Compound  Symmetry  System  Theory  Remark  Result
MgCd4S2Se3  Cm  Li substituting for Cd (site 2 of 4), 1 in 12  HSE  doubtful: it includes the strain energy of another functional's geometry  ΔE_sub 0.66 eV
tetragonal ruthenium monosulfide  P4/nmm  2D form, 2 layers  HSE06+D3(BJ)  -  average DOS within approximately ±0.2 eV of the Fermi level 0.211 states/eV per atom